Computed values

rVV10 predicts that a (11-20)-oriented surface of hcp Sn in P6_3/mmc (thickness t = 6.7 Å) (remark: doubtful: it includes the strain energy of another functional's geometry) has a γ_surf of 0.44 J/m2. Measurements on Sn (I41/amd) find a mean surface energy of 0.685 J/m² (at the melting point).
r2SCAN meta-GGA gives a (110)-oriented surface of tin bismuth telluride (Sn4BiTe5) in I4/m (thickness t = 21.1 Å) a γ_surf of 0.24 J/m2.
DFT (PBEsol) gives a (010)-oriented surface of intermetallic Ti4In in Immm (thickness t = 5.8 Å) a γ_surf of 1.93 J/m2.
SevenNet-l3i5 (machine-learned potential) gives a (10-10)-oriented surface of scandium zinc oxide (Sc2Zn2O5) in P-3m1 (thickness t = 8.3 Å) a γ_surf of 1.14 J/m2.
PBEsol+U+SOC gives the (11-20) surface of LiCrSe2 in R-3m (11.0 Å film) (remark: doubtful: it includes the strain energy of another functional's geometry) a γ_surf of 0.84 J/m2.
MS-B86bl gives a (0001)-oriented surface of intermetallic MoPd2 in R-3m (thickness t = 6.7 Å) a γ_surf of 1.12 J/m2.
r2SCAN meta-GGA gives the (110) surface of ZrAu2Ga in Fm-3m (4.6 Å film) a γ_surf of 1.07 J/m2.
DFT (PBEsol) predicts that a (010)-oriented surface of intermetallic SrRh2Bi2 in P2_1/m (thickness t = 7.1 Å) has a γ_surf of 0.80 J/m2.
DFT (PBEsol) predicts that a (11-20)-oriented surface of intermetallic Ir3Pt in R-3m (thickness t = 4.1 Å) has a γ_surf of 3.08 J/m2.
HSE06 hybrid DFT gives a (110)-oriented surface of intermetallic Hf2AgCu in P4mm (thickness t = 7.0 Å) (remark: doubtful: it includes the strain energy of another functional's geometry) a γ_surf of 1.85 J/m2.
MS-PBEl gives a (101)-oriented surface of intermetallic Mg2Pd in I4/mcm (thickness t = 10.5 Å) (remark: doubtful: it includes the strain energy of another functional's geometry) a γ_surf of 1.11 J/m2.
DFT (PBEsol) gives the (100) surface of LaRhGa3 in I4mm (8.6 Å film) a γ_surf of 1.24 J/m2.
HSE06 hybrid DFT predicts that a (11-20)-oriented surface of lithium magnesium zinc nitride (Li2MgZnN2) in R3m (thickness t = 8.7 Å) has a γ_surf of 1.33 J/m2.
r2SCAN meta-GGA predicts that a (100)-oriented surface of InGa4AsSb4 in Imm2 (thickness t = 6.5 Å) has a γ_surf of 0.58 J/m2.
HSE06 hybrid DFT predicts that a (11-20)-oriented surface of intermetallic SrHgSn in P6_3mc (thickness t = 4.9 Å) (remark: doubtful: it includes the strain energy of another functional's geometry) has a γ_surf of 0.71 J/m2.
HSE06 hybrid DFT predicts that a (0001)-oriented surface of intermetallic Ca3Mg4 in P6_3/m (thickness t = 13.6 Å) (remark: doubtful: it includes the strain energy of another functional's geometry) has a γ_surf of 0.53 J/m2.
N12-SX gives a (100)-oriented surface of Li2RaGeSe4 in I-42m (thickness t = 7.0 Å) (remark: doubtful: it includes the strain energy of another functional's geometry) a γ_surf of 0.33 J/m2.
r2SCAN meta-GGA predicts that a (11-20)-oriented surface of hafnium titanium niobium nitride (Hf2TiNbN4) in R3m (thickness t = 7.8 Å) has a γ_surf of 2.63 J/m2.
PET-MAD-S 1.6 (machine-learned potential) gives the (001) surface of TiSnS4 in P21/c (9.1 Å film) a γ_surf of -0.16 J/m2.
r2SCAN meta-GGA gives a (010)-oriented surface of magnesium cadmium telluride (MgCdTe2) in C2/m (thickness t = 8.4 Å) a γ_surf of 0.39 J/m2.
HSE12s gives the (110) surface of CaMgYZn in P4mm (5.0 Å film) (remark: doubtful: it includes the strain energy of another functional's geometry) a γ_surf of 0.76 J/m2.
r2SCAN meta-GGA gives a (001)-oriented surface of intermetallic Zr2In in C2/m (thickness t = 13.8 Å) a γ_surf of 1.52 J/m2.
DFT (PBEsol) predicts that the (010) surface of Hg2Zn3Se4Te in R3m (8.4 Å film) has a γ_surf of 0.24 J/m2.
DFT (PBEsol) predicts that a (100)-oriented surface of hafnium titanium boride (HfTiB4) in I-4m2 (thickness t = 8.0 Å) has a γ_surf of 3.99 J/m2.
HSEsol predicts that a (001)-oriented surface of intermetallic IrCo8 in I4/mmm (thickness t = 7.0 Å) (remark: doubtful: it includes the strain energy of another functional's geometry) has a γ_surf of 2.32 J/m2.
DFT-LDA predicts that a (11-20)-oriented surface of InGaNAs in R3m (thickness t = 3.7 Å) (remark: doubtful: it includes the strain energy of another functional's geometry) has a γ_surf of 0.39 J/m2.
r2SCAN meta-GGA predicts that the (10-10) surface of Sc3PdAl3Si2 in P-62m (11.4 Å film) has a γ_surf of 1.42 J/m2.
MS-PBEl gives a (11-20)-oriented surface of titanium molybdenum carbide (TiMoC) in R3m (thickness t = 6.0 Å) (remark: doubtful: it includes the strain energy of another functional's geometry) a γ_surf of 3.15 J/m2.
r2SCAN+rVV10 gives a (101)-oriented surface of vanadium iron germanide (V4FeGe3) in I4/mcm (thickness t = 8.5 Å) (remark: doubtful) a γ_surf of 1.95 J/m2.
HSE06 hybrid DFT gives the (010) surface of TlCdSb in Pnma (9.9 Å film) (remark: doubtful: it includes the strain energy of another functional's geometry) a γ_surf of 0.30 J/m2.
PET-MAD-S 1.6 (machine-learned potential) gives a (110)-oriented surface of indium gallium arsenide (InGaAs2) in Amm2 (thickness t = 8.7 Å) a γ_surf of 0.39 J/m2.
MACE-MPA-0+D3(BJ) (machine-learned potential) gives a (010)-oriented surface of Ga3PAs2 in Cmc2_1 (thickness t = 10.2 Å) a γ_surf of 0.79 J/m2.